Computed values

PtAl5 (P-3m1, #164) / rev-vdW-DF2 / near-Fermi-level density of states (DOS, window half-width ≈ 0.2 eV): 0.390 states/eV per atom
In5N2PAs2 (R3m, #160) / PET-MAD-S 1.6 (machine-learned potential) (remark: without LO-TO splitting) / highest-frequency Γ mode without LO–TO splitting: 535 cm^-1